Simulation summary

Calculations on the SnS-type GeS monolayer (at -2% strain along the zigzag axis with the other axis held, in a form with no polar shift, on the polar form's lattice) with LDA (remark: not checked against measurements) yield an energy relative to the polar form of 82.97 meV per 4-atom cell.